Computed values

## In5GaNAs5 (P1), Sn substituting for In (site 5 of 5), 1 in 10
hybrid DFT (HSE06) results
computed energy of the lowest unoccupied state relative to the highest occupied state: 0.000 eV

## tetragonal ordered GaP0.2As0.4Sb0.4 (I-4m2), neutral antimony vacancy, 30-atom cell
optB86b-vdW results
computed energy of the lowest unoccupied state relative to the highest occupied state: 0.000 eV

## LaCu2BiO2Se2 (P4mm), As substituting for Se (site 2 of 2), 1 in 8
B1WC results
computed energy of the lowest unoccupied state relative to the highest occupied state: 0.000 eV
maximum site-projected spin moment: 0.122 μB

## monoclinic CsClF2 (C2/m), neutral fluorine vacancy, 32-atom cell
PBE0 results
computed energy of the lowest unoccupied state relative to the highest occupied state: 4.128 eV
cell spin magnetic moment: 1 μB
maximum site-projected spin moment: 0.473 μB

## TaNbP2 (C2), Ti substituting for Nb (site 1 of 2), 16.7% Ti
DFT (r2SCAN) results
computed energy of the lowest unoccupied state relative to the highest occupied state: 0.000 eV

## orthorhombic MgB4 (Pnma), boron-site cadmium (4-fold site), 1 in 32
hybrid DFT (HSE06) results
computed energy of the lowest unoccupied state relative to the highest occupied state: 0.000 eV

## Ta3VN4 (P-6m2), neutral V-on-Ta antisite (site 2 of 2), 32-atom cell
DFT (PBEsol) results
computed energy of the lowest unoccupied state relative to the highest occupied state: 0.000 eV

## monoclinic AlGa5Sb6 (Pm)
optB88-vdW results
computed energy of the lowest unoccupied state relative to the highest occupied state: 0.088 eV

## monoclinic RuY3I3 (P2_1/m), yttrium-site tantalum (12-fold site), 1 in 12
DFT (PBEsol) results
remark: doubtful: the moment doesn't fit the electron count, so bands are partly filled on this k-mesh
computed energy of the lowest unoccupied state relative to the highest occupied state: 0.000 eV

## monoclinic BiSb3Te3 (C2/m), tellurium-site selenium (next to 3 Bi and 3 Sb), 1 in 18
optB88-vdW results
computed energy of the lowest unoccupied state relative to the highest occupied state: 0.017 eV

## tetragonal Cu4La4O4SSe3 (P4mm), neutral oxygen vacancy, 32-atom cell
GW (G0W0 from r²SCAN) results
computed energy of the lowest unoccupied state relative to the highest occupied state: 1.741 eV

## Ga2AlN3 (P-4m2), neutral N vacancy (site 1 of 3), 48-atom cell
hybrid DFT (HSE06) results
computed energy of the lowest unoccupied state relative to the highest occupied state: 0.000 eV
maximum site-projected spin moment: 0.046 μB

## MgAl2O4 (Cmcm), C substituting for O (next to 3 Al), 2.5% C
AK13 results
computed energy of the lowest unoccupied state relative to the highest occupied state: 2.221 eV

## tetragonal ordered Hf0.5Ti0.5Zn (P4/mmm)
r²SCAN+D3(BJ)-ATM results
computed energy of the lowest unoccupied state relative to the highest occupied state: 0.000 eV

## B20 RuGe (P213), Cr substituting for Ru, 1 in 16
hybrid DFT (HSE06) results
computed energy of the lowest unoccupied state relative to the highest occupied state: 0.000 eV
cell spin magnetic moment: 2 μB
maximum site-projected spin moment: 3.311 μB

## monoclinic ordered Sn0.2Ge0.6Si0.2 (Cm)
PBEsol+D3 results
computed energy of the lowest unoccupied state relative to the highest occupied state: 0.000 eV

## InGa2AlSb4 (P-4m2), Cd substituting for In, 1 in 4
DFT-LDA results
computed energy of the lowest unoccupied state relative to the highest occupied state: 0.000 eV

## tetragonal GaHg2CuTe4 (I-4), neutral antisite tellurium on the mercury sublattice (site 1 of 2), 32-atom cell
AM05 results
computed energy of the lowest unoccupied state relative to the highest occupied state: 0.000 eV

## tetragonal BiNiY (I-4m2), under +2% of biaxial strain in the (001) plane
DFT-LDA results
computed energy of the lowest unoccupied state relative to the highest occupied state: 0.079 eV

## hexagonal ordered BaAgAs0.5Sb0.5 (P-6m2)
hybrid DFT (HSE06) results
computed energy of the lowest unoccupied state relative to the highest occupied state: 0.395 eV

## beta-PbO2 (P4_2/mnm), lead-site gold, 1 in 8
PBEsol+U results
computed energy of the lowest unoccupied state relative to the highest occupied state: 0.000 eV

## tetragonal ordered HgSn0.5Ge0.5As2 (I-4), mercury-site zinc (site 1 of 2), 1 in 8
r²SCANh results
remark: doubtful: the k-points may have missed a band edge, or a crossing of bands
computed energy of the lowest unoccupied state relative to the highest occupied state: 0.020 eV

## monoclinic HfSe3 (P2_1/m), selenium-site tungsten (site 1 of 3), 1 in 24
optB86b-vdW results
computed energy of the lowest unoccupied state relative to the highest occupied state: 0.000 eV

## tetragonal Ag5AuTe8 (I-4), neutral antisite gold on the silver sublattice (next to 4 Te), 28-atom cell
DFT-LDA results
computed energy of the lowest unoccupied state relative to the highest occupied state: 0.000 eV